Formula; Space group; System; Method; Remark; Result
stack of MoS2, WS2 and WS2 (bottom to top) in AbA CaC BcB stacking; -; site letters run upward, cations lowercase and anions uppercase, layers constrained to equal in-plane lattice constants; rev-vdW-DF2; not checked against measurements; "lattice constant 3.168 Å; interlayer binding energy (per interface) 22.48 meV/Å²; electrostatic potential step (vacuum above minus below) 159.7 mV; out-of-plane 2D polarization (positive upward) 1.414 pC/m"
alpha-quartz SiO₂; P3₂21, #154; Fᵢ–N_O complex, charge -1, spin 1/2, about C1 symmetry, nucleus: O with 2 Si at 1.60 to 1.63 Å, 2.74 Å from the atom with the most spin; r2SCAN on HSE06 geometries; in a test radical the isotropic part was over 25% off the all-electron value; "isotropic ¹⁷O hyperfine coupling a -0.37 MHz; axial ¹⁷O hyperfine coupling b (A∥ = a + 2b) -1.72 MHz"
electron-induced dipolar dissociation of gaseous InH₂I into H⁻ and InHI⁺; -; -; CCSD(T)//ωB97X-D3(BJ); not checked against measurements; thermochemical threshold energy at 0 K 9.21 eV
hcp-Ru STGB (101̄1)[12̄10] with Cl solute; -; one segregated atom for every 0.66 nm² of boundary; RPBE; the same calculation in r2SCAN missed its lab check; segregation energy from a substitutional site in bulk Ru (negative if bound) (most stable site) -0.61 eV
dimer-reconstructed Si(100)-(2×1) surface with each dimer atom capped by one F; -; "etch step (*Ge)2(*GeF)SiF → the surface without it + SiF2(g) (SiF2 leaving, with its neighbour's F; Ge in place of three of the site's Si neighbours), periodic surface cell, 1.18 nm² in area"; RPBE//r2SCAN+rVV10; "r2SCAN+rVV10 missed its lab check on desorption; for the first to leave a perfect terrace"; reaction energy (to the separated products) 1.87 eV
dissociative (e,2e) reaction of gas-phase GeH₂(SiH₃) leading to atomic H and rearranged GeH(SiH₃)⁺; -; -; CCSD(T)//ωB97X-D3(BJ); not checked against measurements; thermochemical threshold energy at 0 K 10.65 eV
CH3CH2CH2CH3 adsorbed on Rh(211); -; -; rev-vdW-DF2; this method missed its lab check on binding energies; "harmonic free energy of adsorption at 10 Pa (200 °C) 0.42 eV; harmonic free energy of adsorption at 10 Pa (300 °C) 0.65 eV; harmonic free energy of adsorption at 10 Pa (400 °C) 0.87 eV"
Cr-doped m-HfO₂ (P21/c), 6.25 cat% Cr, with 1.56% compensating O vacancies; -; relaxed lattice parameters and positions (zero stress), one Hf₃₀Cr₂O₆₃ SQS, no configurational averaging; r²SCAN; -; "mean static permittivity (at fixed strain) 17.5; lowest principal static permittivity (at fixed strain) 14.7; middle principal static permittivity (at fixed strain) 17.9; highest principal static permittivity (at fixed strain) 19.7"
La,Ga-codoped polar orthorhombic (Pca2_1) Hf₀.₅Zr₀.₅O₂ with La on 6.25% and Ga on 6.25% of the cation sites and compensating vacancies on 3.12% of the O sites; -; zero pressure, single Hf₁₄Zr₁₄La₂Ga₂O₆₂ SQS realization, lowest switching path found with all atoms free to move independently, 32 f.u.; HSE06 on r2SCAN+rVV10 geometries; "not checked against measurements; the path passes a structure below both polar states"; switching barrier 5.3 meV per formula unit
Ca/Ti co-substituted wurtzite GaN with cation-site fractions of 4.17% Ca and 4.17% Ti; -; relaxed lattice parameters and positions (zero stress), one Ga₄₄Ca₂Ti₂N₄₈ SQS, no configurational averaging; r²SCAN; the same calculation in r2SCAN+rVV10 missed its lab check; "optical permittivity perpendicular to c 5.55; optical permittivity along c 5.73"
Zn/Ti co-substituted wurtzite AlN with cation-site fractions of 8.33% Zn and 8.33% Ti; -; relaxed lattice parameters and positions (zero stress), one Al₄₀Zn₄Ti₄N₄₈ SQS, no configurational averaging; r2SCAN+rVV10; -; "static permittivity perpendicular to c (at fixed strain) 8.75; static permittivity along c (at fixed strain) 11.44"
SiMe3(NHSiMe3) adsorbed on bare NiSi(010), in the setting Pnma, whose b is the shortest axis; -; coverage 0.44 per nm², reacted: split into SiC3H9 (on Si) and SiC3H10N (on Si), 1 Si-N bond opened; vdW-DF2; "not checked against measurements; the thin slab distorts; the surface is metastable, as it has a lower form; other products may be lower"; reactive adsorption energy from the gas (negative if exothermic) -1.16 eV